First-principles data

formula  symmetry  case  method  remark  density of states within about 0.2 eV of the Fermi energy [states/eV per atom]
InGaN₂  P4/mmm  pressurized to 20 GPa  TPSS  doubtful  0.062
SnCuO₂  P4/nmm  -  PBEsol+D3(BJ)  -  0.396